Computed values

compound	symmetry	system	method	remark	result
In2Au2O3Te3	C2	-	DFT (PBE)	-	volume 23.0 Å³/atom
Ba2Br2CsP	#187	-	DFT-LDA	-	energy of formation -1.75 eV/atom
SrBaRu2O6	Fm-3m	at 4 GPa	DFT (PBE)	-	density of states within about 0.2 eV of the Fermi level 0.495 states/eV per atom; spin polarisation near the Fermi level 3.67 %; largest spin moment on one atom 1.157 μB
InN2Sc	#123	-	MS2	-	lowest optical phonon at the zone centre (negative if imaginary) 173.0 cm⁻¹
BiLiPdRh	#216	-	PET-OMAD-S (machine-learned potential)	-	lowest optical phonon at the zone centre (negative if imaginary) 110.5 cm⁻¹
B11 AgTi	-	+1.5% axial strain along [100] at fixed cross-section	PET-MAD-S 1.6 (machine-learned potential)	-	lowest optical phonon at the zone centre (negative if imaginary) 95.70 cm⁻¹
Li2NbO6Ta	#148	-	DFT (PBE)	-	lowest optical phonon at the zone centre (negative if imaginary) -113.7 cm⁻¹
Cr6N2PdRu	#123	-	DFT (PBE)	-	energy of formation -0.20 eV/atom
MoSTe	#160	under biaxial strain of +1.2% in the (0001) plane	PBE+D3(BJ)	without LO-TO splitting	top optical phonon 409 cm-1
HfO8Si2Sn	#71	-	HSE06@PBE	-	computed smallest direct gap 4.452 eV
CoSb6Se2	#189	-	r2SCAN meta-GGA	-	density of states at the Fermi level 0.568 states/eV per atom
Mo3Se8W	#44	-	rev-vdW-DF2	-	volume 20.5 Å³/atom
GaInN2	#156	uniaxial strain ε = -1.2% along [0001]	GFN1-xTB (tight binding)	-	lowest optical phonon at the zone centre (negative if imaginary) 77.70 cm⁻¹
HfGeSi2O8	C2	-	DFT (PBEsol)	-	energy of formation -2.56 eV/atom
TaW	Cmme	-	DFT (PBE)	-	density of states within about 0.2 eV of the Fermi level 0.708 states/eV per atom; mean Fermi velocity 5.735 10⁵ m/s
O10P4SbTa	#7	under biaxial strain of -1.5% in the (010) plane	HSE06+D3(BJ)	-	computed smallest direct gap 2.566 eV